{"formula": "Au4Ca2InZn3", "sg": "P-4m2, No. 115", "xc": "r2SCAN meta-GGA", "absorptive part of the interband relative permittivity at 3 eV": 4.2, "absorptive part of the interband relative permittivity at 5 eV": 5.4}
{"formula": "Ni9ScTi2", "sg": "P4/mmm, No. 123", "xc": "r2SCAN meta-GGA", "absorptive part of the interband relative permittivity at 3 eV": 23, "absorptive part of the interband relative permittivity at 5 eV": 7.4}
{"formula": "CrNiRh6", "sg": "P4/mmm", "xc": "r2SCAN meta-GGA", "absorptive part of the interband relative permittivity at 3 eV": 17, "absorptive part of the interband relative permittivity at 5 eV": 4.8}
{"formula": "MgCu2-type dysprosium dialuminide", "xc": "r2SCAN meta-GGA", "absorptive part of the interband relative permittivity at 3 eV": 16, "absorptive part of the interband relative permittivity at 5 eV": 6.3}
{"formula": "CaPd2Zn9", "sg": "I41/amd, No. 141", "xc": "r2SCAN meta-GGA", "absorptive part of the interband relative permittivity at 3 eV": 11, "absorptive part of the interband relative permittivity at 5 eV": 4.4}
{"formula": "B2OsTa2", "sg": "P4/mnc, No. 128", "xc": "r2SCAN meta-GGA", "absorptive part of the interband relative permittivity at 0.5 eV": 78, "absorptive part of the interband relative permittivity at 0.75 eV": 51, "absorptive part of the interband relative permittivity at 1 eV": 39, "absorptive part of the interband relative permittivity at 1.25 eV": 28, "absorptive part of the interband relative permittivity at 1.5 eV": 28, "absorptive part of the interband relative permittivity at 2 eV": 20}
{"formula": "Sc3Mg3PdPt2", "sg": "P-62m", "xc": "r2SCAN meta-GGA", "absorptive part of the interband relative permittivity at 0.5 eV": 108, "absorptive part of the interband relative permittivity at 0.75 eV": 60, "absorptive part of the interband relative permittivity at 1 eV": 35, "absorptive part of the interband relative permittivity at 1.25 eV": 20, "absorptive part of the interband relative permittivity at 1.5 eV": 21, "absorptive part of the interband relative permittivity at 2 eV": 17}
{"formula": "Hf5Al", "sg": "Cmmm", "xc": "r2SCAN meta-GGA", "absorptive part of the interband relative permittivity at 3 eV": 14, "absorptive part of the interband relative permittivity at 5 eV": 9.4}
{"formula": "AuLa2Pt2", "sg": "P4/mbm, No. 127", "xc": "r2SCAN meta-GGA", "absorptive part of the interband relative permittivity at 3 eV": 13, "absorptive part of the interband relative permittivity at 5 eV": 8.0}
{"formula": "Ag5BaCd", "sg": "I-4m2, No. 119", "xc": "r2SCAN meta-GGA", "absorptive part of the interband relative permittivity at 3 eV": 4.4, "absorptive part of the interband relative permittivity at 5 eV": 4.6}
{"formula": "Ru6Ti5W", "sg": "Immm, No. 71", "xc": "r2SCAN meta-GGA", "absorptive part of the interband relative permittivity at 0.5 eV": 71, "absorptive part of the interband relative permittivity at 0.75 eV": 40, "absorptive part of the interband relative permittivity at 1 eV": 23, "absorptive part of the interband relative permittivity at 1.25 eV": 20, "absorptive part of the interband relative permittivity at 1.5 eV": 23, "absorptive part of the interband relative permittivity at 2 eV": 34}
{"formula": "IrLa", "sg": "P63/mmc, No. 194", "xc": "r2SCAN meta-GGA", "absorptive part of the interband relative permittivity at 3 eV": 15, "absorptive part of the interband relative permittivity at 5 eV": 12}